Computed values

LDA run on Cu3NiAl8 (Pm-3m), on the lattice of NiPt3Al8 finished: computed band gap Eg = 0.00 eV
r²SCAN run on tetragonal Si3Ge2Sn (I-4m2, no. 119) finished: electron band mass = 0.28 m₀
PBEsol run on tetragonal Sc2ZrGaC (P4/mmm, no. 123), on the lattice of Sc2TiGaC (remark: without LO-TO splitting) finished: highest optical phonon frequency at Γ = 798 cm-1
MS0 run on monoclinic SrCaYAgSe4 (P2/m, no. 10) finished: direction-averaged hole mass mh (harmonic mean) = 0.609 m₀, mixing energy relative to Ca2YAgSe4 and Sr2YAgSe4 in the P2/m structure = -12.07 meV/atom
HSE06 run on tetragonal ordered In0.4Al0.6As (I-4m2, no. 119) finished: computed Eg^dir = 1.596 eV
PET-OMAD-S (machine-learned potential) run on tetragonal Ag2AuSbTe4 (I-42m, no. 121) finished: compression modulus = 49 GPa
M05 run on rhombohedral Ga3AlN3P (R3m, no. 160), +1% biaxial strain in the (0001) plane finished: computed Eg^dir = 1.768 eV
PET-OMat-S (machine-learned potential) run on orthorhombic Rh2CuTi3 (Cmmm, no. 65), on the lattice of Rh2CuAl3 (remark: without LO-TO splitting) finished: highest optical phonon frequency at Γ = 307 cm-1